First-principles data

compound; case; method; remark; result
c-Si; Ge_Si-Si_i associate, Cs geometry, charge q = 0; HSE06 at r2SCAN's lattice; -; bond length Si-Si (the shortest at the defect, 64-site cell, one k-point) 2.305 Å
(100)-oriented Si0.5Ge0.5 in the 2×1 dimer reconstruction with one chemisorbed H at every dimer atom; "surface Si atom (bonded to Si and 2 Ge, and to O of the adsorbate; 0.1 Å below the adsorbate-free surface's top heavy atom) beside reacted hexafluoroacetylacetone (enol) (turned into C5H3F6O2 (with H from the slab, on Si)), surface coverage 0.82 nm⁻²"; r2SCAN+rVV10; "one random arrangement of the alloy; other products may be lower"; "bond length Si-Si 2.36 Å; shortest bond length Si-Ge 2.40 Å; longest bond length Si-Ge 2.44 Å; bond length Si-O (to the adsorbate) 1.68 Å"
clean (001) face of TiSi2 in the C54 structure; "surface Si atom (bonded to Si and 4 Ti, and to Hf of the adsorbate; 0.2 Å above the adsorbate-free surface's top heavy atom) beside intact adsorbed HfCp(NMe2)3, surface coverage 0.64 nm⁻²"; r2SCAN+rVV10; "the thin slab distorts; the surface is metastable, as it has a lower form; partly dissociated, with a bond stretched by over 18%"; "bond length Si-Si 2.60 Å; shortest bond length Si-Ti 2.63 Å; longest bond length Si-Ti 2.83 Å; bond length Si-Hf (to the adsorbate) 2.95 Å"